DFT results

Compound & Space group & Case & Theory & Remark & Result \\
\hline
Nb$_3$WAl$_2$C$_2$ & P3m1, No. 156 & B replacing C (next to 6 Nb), 1 in 8 & DFT-r2SCAN & - & DOS within ~0.4 eV of E$_F$ 0.351 states/eV per atom \\
VFe$_2$NiPt$_2$ & I4mm, No. 107 & - & DFT-r2SCAN & doubtful: it includes the strain energy of another functional's geometry & enthalpy of mixing ΔH$_{mix}$ from the P4/mmm end members VFe$_2$Pt$_3$ and VFe$_2$Ni$_3$ -8.292 meV atom⁻¹ \\
CaPdPtGe$_2$ & I-4m2, No. 119 & - & HSE12s+SOC & - & DOS within ~0.2 eV of E$_F$ 0.413 states/eV per atom \\
BaPtGaSn2 & I4mm & Eu substituting for Ba, 1 in 5 & LDA+U & - & DOS within ~0.4 eV of E$_F$ 0.355 states/eV per atom; DOS spin polarization near E$_F$ -0.13 %; net spin magnetisation per cell 7.021 μB; largest on-site spin moment 6.755 μB \\
La$_2$MnIr$_4$As$_3$ & P-4m2, No. 115 & P replacing As (4-fold site), 1 in 9 & DFT-r2SCAN & not the ground state & DOS within ~0.4 eV of E$_F$ 0.458 states/eV per atom; DOS spin polarization near E$_F$ -16.07 %; net spin magnetisation per cell 11.82 μB; largest on-site spin moment 3.767 μB \\
NiAgCu$_2$Al$_6$ & P3m1, No. 156 & (11-20) face, 6.2 Å film & DFT (LDA) & - & workfunction 4.54 eV \\
TiPd$_2$In & P6$_3$/mmc, No. 194 & (10-10) face, 7.6 Å film & DFT (LDA) & - & workfunction 4.60 eV \\
Rh$_4$Zn$_3$Sb & I4/mmm, No. 139 & - & DFT (LDA) & - & DOS within ~0.4 eV of E$_F$ 0.284 states/eV per atom \\
half-Heusler TiRhSb & F-43m & (110) surface, 6.4 Å film & r²SCAN+D3(BJ)-ATM & - & specific surface energy 1.92 J/m2 \\
triclinic CaGe$_2$O$_5$ & - & - & DFT-HSE06 & - & lowest photon energy hν with α ≥ 10 μm⁻¹ 5.721 eV; R at 589 nm 9.434 %; real refractive index (589 nm) 1.887; 589 nm extinction coefficient 0.000; real refractive index (193 nm) 2.229; 193 nm extinction coefficient 0.260 \\
Sr$_8$Ca & I4/mmm, No. 139 & (001) face, 8.8 Å film & BLYP & - & workfunction 0.62 eV \\
Ta$_2$Rh$_2$In & - & (001)-cut slab, about 8 Å thick (on the ordered crystal's own axes) & MS-PBEl & - & workfunction 4.45 eV \\
HfTiSi2O8 & Immm & neutral O vacancy (next to 1 Hf, 1 Si and 1 Ti), 48-atom cell & DFT-r2SCAN & doubtful: the moment doesn't fit the electron count, so bands are partly filled on this k-mesh & net spin magnetisation per cell 1.778 μB; largest on-site spin moment 0.470 μB \\
NbCo & Pnma & (001) surface, 5.0 Å film & DFT (LDA) & doubtful: it includes the strain energy of another functional's geometry & specific surface energy 2.87 J/m2 \\
Pt$_2$CuZn & R-3m, No. 166 & neutral Pt vacancy, 36-atom cell, from the pure elements & DFT-r2SCAN & - & formation energy 1.59 eV \\
In$_5$SnSb$_3$Te & P1, No. 1 & Ge replacing In (site 5 of 5), 1 in 15 & DFT-HSE06 & - & theoretical largest energy gap near the Fermi level 0.215 eV; theoretical energy separation between the highest filled and lowest empty states 0.000 eV \\
CaPd6Bi & P4/mmm & Sc substituting for Ca, 1 in 4 & DFT-HSE06 & - & DOS within ~0.4 eV of E$_F$ 0.260 states/eV per atom \\
IrO2 & P42/mnm & - & SCAN & - & DOS within ~0.4 eV of E$_F$ 0.463 states/eV per atom \\
Hf3ZrCo4Ni4Zn4 & P-43m & - & DFT (LDA) & doubtful: it includes the strain energy of another functional's geometry & E$_{form}$ -0.39 eV atom⁻¹ \\
Mn$_4$FeNi$_{15}$ & P4/mmm, No. 123 & - & PET-OMat-S (machine-learned potential) & - & C44 132.8 GPa; Voigt-Reuss-Hill Poisson ratio ν$_{VRH}$ 0.278 \\
Ta$_8$Pt & I4/mmm, No. 139 & (100) face, 4.8 Å film & DFT-PBEsol & - & specific surface energy 3.30 J/m2 \\
TiGe & - & (001)-cut slab, about 9 Å thick & DFT-PBEsol & - & lattice parameter along the a axis 3.574 angstrom; lattice parameter b 9.528 angstrom; ⟨d$_{NN}$⟩ 2.537 angstrom; height difference Δz between the highest and lowest atoms 7.709 angstrom \\
LaYIrZn & F-43m, No. 216 & Gd replacing La, 1 in 8 & DFT-PBEsol & - & DOS within ~0.4 eV of E$_F$ 0.594 states/eV per atom; DOS spin polarization near E$_F$ -0.73 %; net spin magnetisation per cell 7.086 μB; largest on-site spin moment 6.998 μB \\
ZrTi4N5 & I4/m & P substituting for N (next to 5 Ti and 1 Zr), 1 in 15 & DFT (LDA) & - & DOS within ~0.4 eV of E$_F$ 0.432 states/eV per atom \\